{"formula": "monoclinic dithallium tritelluride(101̄)", "sg": "C2/c", "case": "outermost layer Te, subsurface Tl, from the bulk band edges", "xc": "r²SCAN+rVV10", "ionization potential [eV]": 4.75}
{"formula": "orthorhombic SrCu₂GeSe₄", "sg": "Ama2", "case": "antisite Sr on the Cu sublattice (Sr_Cu), in the growth limit that most favours this defect", "xc": "r²SCAN with HSE06 band edges", "remark": "further charges may be stable", "formation energy ΔEf with the Fermi level at the center of the bandgap [eV]": 1.68}
{"formula": "TmPO4", "sg": "I41/amd", "case": "(101) surface, ending in Tm over 2 O, from the bulk band edges", "xc": "r2SCAN", "remark": "4f levels left out", "CBM depth below vacuum [eV]": -1.28}
{"formula": "orthorhombic Ga₂GeO₅", "sg": "Cmcm", "case": "O self-interstitial (Oᵢ)", "xc": "HSE06", "(0/−2) CTL above the VBM [eV]": 2.46, "(0/−2) CTL below the CBM [eV]": 2.08}